{"formula": "ScHf3C4", "sg": "C2/m", "xc": "DFT-r2SCAN", "calculated band gap [eV]": 0.00}
{"formula": "CuAu-ordered InGaP2", "sg": "P-4m2", "experiment": "Ga0.5In0.5P (alloy, F-43m): band gap 1.9 eV (298 K, direct, random alloy (disordered Ga/In))", "xc": "r²SCANh", "calculated band gap [eV]": 1.89}
{"formula": "In2BiS4", "sg": "Imma, #74", "xc": "HSE06 with spin-orbit coupling", "calculated band gap [eV]": 0.00}
{"formula": "AlTaOs2", "sg": "Fm-3m, #225", "xc": "DFT-HSE06", "calculated band gap [eV]": 0.22}
{"formula": "TiRaO3", "sg": "Pbcm, #57", "xc": "DFT-HSE06", "calculated band gap [eV]": 5.54}
{"formula": "WTaHf2C4", "sg": "P63/mmc, #194", "xc": "DFT-r2SCAN", "calculated band gap [eV]": 0.00}
{"formula": "ringwoodite (dimagnesium silicate)", "experiment": "Mg2SiO4 (forsterite, Pnma): band gap 8.8 eV (298 K, approximate value)", "xc": "an optimally tuned hybrid", "calculated band gap [eV]": 8.80}
{"formula": "dicalcium aluminosilicate", "sg": "Cc, #9", "experiment": "Ca2Al2SiO7 (tetragonal, P-421m): optical gap 5.74 eV (powder, host absorption edge, undoped, diffuse reflectance)", "xc": "DFT-HSE06", "calculated band gap [eV]": 5.58}
{"formula": "Zr2Hf2MgLi6N8", "sg": "R-3m, #166", "xc": "DFT-HSE06", "calculated band gap [eV]": 2.64}
{"formula": "Pb2UO5", "sg": "C2/c", "xc": "DD-r²SCANH with spin-orbit coupling", "calculated band gap [eV]": 3.30}
{"formula": "CaMg4S5", "sg": "R3m", "xc": "HSE06+D3", "calculated band gap [eV]": 3.63}
{"formula": "NbBiK2O6", "sg": "Pmc21, #26", "xc": "DFT-HSE06", "calculated band gap [eV]": 0.91}
{"formula": "K6MnSb5S12", "sg": "C2", "xc": "DFT-HSE06", "calculated band gap [eV]": 1.02}
{"formula": "GeSb2O6", "sg": "P312", "xc": "DFT-HSE06", "calculated band gap [eV]": 2.79}
{"formula": "CuZnTaTe4", "sg": "I222", "xc": "r²SCAN+rVV10", "calculated band gap [eV]": 1.33}
{"formula": "Al4Ga3AuCu6O14", "sg": "R3, #146", "xc": "DFT-HSE06", "calculated band gap [eV]": 2.88}
{"formula": "dizirconium silicide", "sg": "I4/mcm, #140", "experiment": "band gap 0 eV (tetragonal, metallic, no gap)", "xc": "r²SCAN+rVV10", "calculated band gap [eV]": 0.00}
{"formula": "MgAg2GeS4", "sg": "I-42m, #121", "xc": "DFT-HSE06", "calculated band gap [eV]": 2.00}
{"formula": "zinc-blende GaAs", "sg": "F-43m", "experiment": "band gap 1.35 eV (direct)", "xc": "DFT-HSE06", "calculated band gap [eV]": 1.36}
{"formula": "aluminium sulphide", "sg": "R-3c, #167", "experiment": "Al2S3 (P61): band gap 4.1 eV", "xc": "DFT-HSE06", "calculated band gap [eV]": 3.37}
{"formula": "Dy3CdO2(BH4)2Br4F", "sg": "Pm", "xc": "DFT-HSE06", "remark": "4f levels left out", "calculated band gap [eV]": 4.64}
{"formula": "Na2Sr3O8", "sg": "C2/c, #15", "xc": "DD-r²SCANH with spin-orbit coupling", "calculated band gap [eV]": 6.67}
{"formula": "rubidium tantalate", "sg": "P63/mmc, #194", "xc": "DFT-HSE06", "calculated band gap [eV]": 3.75}
{"formula": "Zn2K4OS3", "sg": "Cm, #8", "xc": "DFT-HSE06", "calculated band gap [eV]": 3.52}